Simulation summary

When As on N's site in h-BN [P63/mmc] is calculated with DD-RSH-CAM, the nearest-neighbour As–B distance, charge state +2 is 1.93 Å, the As displacement from the ideal lattice site, charge state +2 is 1.19 Å, the nearest-neighbour As–B distance, charge state +1 is 1.91 Å, the As displacement from the ideal lattice site, charge state +1 is 1.06 Å, the nearest-neighbour As–B distance, charge state 0 is 1.90 Å and the As displacement from the ideal lattice site, charge state 0 is 1.02 Å.